| Formula | System | Method | Remark | Initial-state O 1s binding-energy shift (relative to its element's mean in the defect-free film) [eV] | Initial-state O 1s binding-energy shift (relative to the same atom without the defect) [eV] |
|---|---|---|---|---|---|
| amorphous InGaZnO4 | O atom (bonded to 1 Ga and 3 Zn; 3.20 Å from the defect) at an O vacancy holding one H (charge -1; as H on metal; the missing O was bonded to 1 In, 1 Ga and 2 Zn; nearest metals Zn at 1.9 Å, Zn at 2.1 Å, In at 2.7 Å, Ga at 2.7 Å and Zn at 3.1 Å) | r2SCAN | not checked against measurements; a learned potential made the glass; metals trap two of the electrons, and in HSE06 such forms are almost never as stable as charge +1; without the cell's charged background, about 0.2 eV higher per unit of positive charge; with the core hole its sign may differ | 0.49 | 0.03 |